First-principles data

Calculations on substrate-free 1L 2H-WS<sub>2</sub> containing an intralayer Co interstitial with HSE (remark: the same atoms are lower as another defect; a hybrid suits the metal reservoir poorly; not checked against measurements) yield a neutral formation energy referenced to hcp Co of 6.26 eV.
With r²SCAN, we obtain for an In atom (bonded to 6 O at 2.11 to 2.26 Å) in amorphous In-Ga-Zn oxide (In:Ga:Zn = 3:1:2) (defect-free, quenched sample 7) (remark: such values missed their lab check, which had only other elements; a learned potential made the glass) a nuclear quadrupole interaction constant C_Q(¹¹⁵In) of 160 MHz and an electric field gradient asymmetry parameter of 0.76.
Calculations on the Cl⁻ + AlCl(OSiH3)⁺ ion-pair channel of gas-phase AlCl2(OSiH3) under electron impact with B2GP-PLYP-D3(BJ)//ωB97X-D3(BJ) (remark: not checked against measurements) yield a thermodynamic threshold (T = 0 K) of 8.85 eV.
Calculations on the gas-phase ligand exchange TiI4 + SiH2Cl2 → TiClI3 + SiH2ClI with transition-state theory with Eckart tunneling on ωB97M-V//ωB97X-D3(BJ) (remark: not checked against measurements) yield a log₁₀ reaction probability per collision (100 °C, high-pressure limit) of -19.9, a log₁₀ reaction probability per collision (200 °C, high-pressure limit) of -16.8, a log₁₀ reaction probability per collision (300 °C, high-pressure limit) of -14.7 and a log₁₀ reaction probability per collision (400 °C, high-pressure limit) of -13.2.
Calculations on the reaction Ru(EtCp)(dmpd) → C14H19Ru* + H* (by C-H scission; Ru(EtCp)(dmpd) = (2,4-dimethylpentadienyl)(ethylcyclopentadienyl)ruthenium) at a full inhibitor layer of (dimethylamino)trimethylsilane (bound by SiMe3(NMe2) → SiC5H14N* + ½ H2; 1.9 per nm²) on bare Ru(0001) slab (simulation cell cross-section 1.57 nm²) with r2SCAN+rVV10 (remark: the inhibitors move aside, over an unknown barrier) yield a d<sub>TS</sub>(C–H), reacting atoms of 1.57 Å, a d<sub>TS</sub>(H–Ru), reacting atoms of 1.70 Å and a d<sub>TS</sub>(C–Ru), reacting atoms of 2.39 Å.
With ωB97M-V//ωB97X-D3(BJ), we obtain for the appearance of F⁺ from gaseous GeF<sub>2</sub>Br<sub>2</sub> under electron impact (co-products: GeFBr<sub>2</sub> + 2 e⁻) (remark: not checked against measurements) a thermodynamic threshold (T = 0 K) of 22.46 eV.
Calculations on the aqueous reaction of HF with Ge(OH)<sub>3</sub>-NH<sub>2</sub> (a model cluster for the oxidised surface of germanium nitride) that breaks the Ge–N bond (3 additional explicit water molecules, 1 M etchant, associative mechanism) with ωB97M-V/SMD//B3LYP-D4 (remark: this method missed its lab check; a structure keeps a stray imaginary mode) yield a free energy of the second transition state (Ge–N bond breaking) relative to the isolated reactants at 25 °C of -6.4 kJ mol⁻¹.
Calculations on S on O's site in InGaZnO4 (space group P2/m) (with its cations ordered, on the O site with 1 Ga + 3 In neighbours at a mean 2.15 Å, net spin 0 μB at charge +6 and 1 μB at charge +5, in a metastable form at charge +6) with HISS (remark: it has rearranged away from the named sites; the same atoms are lower as another defect; one charge is never the lowest (negative U); an unsure charge correction; such values missed their lab check) yield a structural relaxation energy of the q = +6 state from the atomic positions of the q = +5 state of 2.54 eV, a Huang–Rhys S of the final charge state +6 after a vertical transition at the geometry of charge state +5 of 82, an effective vibrational energy ħΩ of the charge +6 state along the +6/+5 configuration coordinate of 29 meV and an effective vibrational energy ħΩ of the charge +5 state along the +6/+5 configuration coordinate of 26 meV.
Calculations on a Sn atom occupying a Hf lattice site (Sn<sub>Hf</sub>) in baddeleyite-type hafnium oxide (ground-state structure at each charge state q) with HSEsol (remark: not checked against measurements) yield a (2-/0) thermodynamic transition level above the valence band edge of 4.67 eV, a dε(0/-2)/dP, referenced to the VBM of 54 meV/GPa and a pressure dependence of the (0/-2) level depth below E<sub>C</sub>, d(E<sub>C</sub> − E<sub>T</sub>)/dP of -43 meV/GPa.
Calculations on a Pca2_1 Hf<sub>0.5</sub>Zr<sub>0.5</sub>O<sub>2</sub> (101) slab in vacuum (8 cation layers) (polar axis c, Hf and Zr in alternate planes, at -3% biaxial strain, with 1 × (OH⁻ added on the positive face and H⁺ added on the negative face) per 35 Å² cell) with r2SCAN+rVV10 (remark: not checked against measurements; sensitive to the arrangement of H; the k-mesh can miss a band edge) yield an ionization energy (IE) of the surface toward which the polarization points of 6.17 eV, an ionisation potential at the negatively polarised face of 6.17 eV, an electron affinity (EA) on the face with positive polarisation charge of 2.02 eV, an electron affinity of the negative polar surface of 2.02 eV and a calculated electronic band gap (counting any surface states) of 4.2 eV.
With r2SCAN with HSE06 band edges, we obtain for the C interstitial (C<sub>i</sub>) in YAl<sub>3</sub>N<sub>4</sub> (space group #8) (ordered alloy, chemical potentials referenced to the elemental phases) (remark: a lower state may be missing; not checked against measurements) a defect formation enthalpy with the Fermi energy at midgap of 2.60 eV and a lowest-formation-energy charge state at midgap of 1 e.
Calculations on Cu self-diffusion along the coincidence interface of Cu(111) with Al-terminated wurtzite AlN(0001) (13:9 coincidence cell, rotation angle 13.9°, AlN strained by -2.2% and -2.2%) with RPBE (remark: the same calculation in r2SCAN missed its lab check; an idealized interface) yield a sum of migration energy along [-101] and any defect formation energy of 1.61 eV, a sum of migration energy along [1-21] and any defect formation energy of 1.61 eV and an activation energy in the easiest direction minus the bulk value of -0.09 eV.